Calculated properties

With DFT (PBEsol), we obtain for the band of the antisymmetric Ru-C stretch of CH bonded to two C and Ru (mixed with the skeletal bend at CH bonded to two C and Ru; one mode per cell) at the reacting site before the step O-Ru(C5H5)* + HCOOH → O-Ru(O2CH)* + CpH (earlier: RuCp2 binds at O-H and loses Cp as CpH) on hydroxylated (101) face of α-cristobalite SiO2 with 4.9 OH nm⁻² present as single silanols (1.6 nm² cell) (remark: not checked against measurements; rough, from few k-points) an integrated IR absorption intensity per cell, summed over both in-plane polarisations of 4.8 km/mol.
With DFT (PBEsol), we obtain for the band of the scissor of GeH2 bonded to C and Si (mixed with the rock of CH3 bonded to Ge; one mode per cell) at the reacting site after the step GeH3CH3(g) → GeH2CH3* + H* (at the two atoms of one dimer (bare Si and bare Si)) on adsorbate-free Si(001)-(2x1) (2.4 nm² cell) (remark: not checked against measurements; the product may have lower forms) an IR band intensity per simulation cell (electric field along the surface normal) of 0.5 km/mol.
With DFT (PBEsol), we obtain for the band of the rock of NH2 bonded to Si (the higher in wavenumber of 2 such; one mode per cell) at the reacting site before the step N-H* + SiMe3(NMe2) → N-SiMe3* + HNMe2 on amorphous Si3N4 with 4.3 NH2/nm² and 4.3 NH/nm² (1.2 nm² cell) (remark: not checked against measurements; one small patch, and a learned potential made the glass) an IR band intensity per simulation cell (electric field along the surface normal) of 6.4 km/mol.